Simulation summary

* Sc4TiAs5 (scandium titanium arsenide) (I4/m): SCAN+rVV10 density of states within about 0.2 eV of the Fermi level 0.301 states/eV per atom
* HfAuN (I4/mmm): optB88-vdW density of states within about 0.2 eV of the Fermi level 0.242 states/eV per atom
* O3-NaTiS2 (R-3m), (11-20) surface, 6.9 Å film: r²SCAN density of states within about 0.2 eV of the Fermi level 0.578 states/eV per atom
* CoWP2 (cobalt tungsten phosphide) (P63/mmc): LDA (remark: doubtful) density of states within about 0.2 eV of the Fermi level 0.420 states/eV per atom